Calculated properties

Task: estimate the r2SCAN+rVV10 result for hexagonal PtSrSb in P-6m2.
Answer: rms displacement along one axis at 0 K (Sr) 0.046 Å, rms displacement along one axis at 0 K (Pt) 0.036 Å and rms displacement along one axis at 0 K (Sb) 0.039 Å

Q: What does r2SCAN+rVV10 give for MgSb2F12 in P-1?
A: The nearest neighbours (Sb–F) is 1.85 Å and the nearest neighbours (Mg–F) is 1.99 Å.